Simulation summary

Sr2CdP2 (Cmc21) / r2SCAN meta-GGA / volume: 27.1 Å³/atom